Formula  Symmetry  System  Method  Formation energy [eV per atom]
WNbO5Br  P21, no. 4  -  DFT (r2SCAN)  -2.32
RbCs4F5  I4/m, no. 87  -  DFT (r2SCAN)  -2.85
FeCoSr2O6  P4/mmm, no. 123  -  r2SCAN+U  -2.05
Cu4Tm3Si4  Immm, no. 71  nonmagnetic calculation  DFT (r2SCAN)  -0.67